When Cl substituting for S in Zr2S (space group P-3m1) (1 in 9) is calculated with r2SCAN+SOC, the DOS near EF (about ±0.4 eV) is 0.445 states/eV per atom.
We ran DFT-r2SCAN on ZrIrP (space group P-62m, hexagonal) and found that its DOS near EF (about ±0.2 eV) is 0.661 states/eV per atom.
We ran DFT-PBEsol on a (100)-oriented film of Pt2Pd2Sn (about 9 Å thick ({100} on the underlying tetragonal axes), with Cu for the outermost Pd) and found that its DOS near EF (about ±0.2 eV) is 0.510 states/eV per atom.
We ran optPBE-vdW on the (11-20) face of SrAuAs (space group P-6m2, hexagonal) (4.4 Å film) and found that its E_vac − E_VBM is 3.68 eV.
When a substitutional Ca impurity at the Zn site in stannite CZTS (1 in 4) is calculated with DFT-r2SCAN, the ΔE_sub is -1.81 eV.
We ran rVV10 on Ta3W (space group P4/mmm, tetragonal) and found that its DOS near EF (about ±0.4 eV) is 1.089 states/eV per atom.
We ran DFT-PBEsol on Fe4Ga2SnGe (space group I4/mmm, tetragonal) and found that its mean atomic volume is 12.3 Å³ per atom.
When the (11-20) face of calcium hafnate (space group R-3, rhombohedral) (5.5 Å film) is calculated with DFT-PBEsol, the E_surf is 1.23 J m-2.
When a neutral Ti vacancy (site 2 of 2) in Ti4C2AsP (space group P-6m2) (32-atom cell, from the pure elements) is calculated with PET-OMAD-S (machine-learned potential), the E_f is 5.16 eV.
We ran PBEsol+U on the (11-20) face of SrMnF6 (space group R-3m, rhombohedral) (10.7 Å film) and found that its max. atomic spin moment ms is 2.843 μB.
We ran DD-r2SCANH on a neutral vacant O site (site 4 of 7) in ThTa2O7 (space group P-1, triclinic) (40-atom cell) and found that its theoretical HOMO-LUMO energy gap ΔEHL is 0.000 eV.
We ran DFT-HSE06 on a (001)-oriented film of AuBiO2 (about 12 Å thick (on the ordered crystal's own axes), with Y for the outermost Bi) and found that its theoretical direct band gap is 3.226 eV.
We ran AM05 on a substitutional Sn impurity at the Te site in silver aluminum telluride (space group I-42d, tetragonal) (1 in 16) (remark: doubtful: it includes the strain energy of another functional's geometry) and found that its ΔE_sub is 2.02 eV.
We ran HISS on the (100) surface of HfCo4As2 (space group P42/mnm) (3.5 Å film) and found that its DOS near EF (about ±0.2 eV) is 0.134 states/eV per atom, its spin polarisation near the Fermi level is 34.49 % and its max. atomic spin moment ms is 2.121 μB.
When a neutral vacant Mo site (next to 2 Mo and 6 Nb) in Nb5W2Mo5 (space group C2/m, monoclinic) (36-atom cell, from the pure elements) is calculated with DFT-PBEsol, the E_f is 3.66 eV.
We ran MVS on the (001) surface of Ca2SiO4 (space group C2/c) (8.9 Å film) and found that its theoretical direct band gap is 5.018 eV.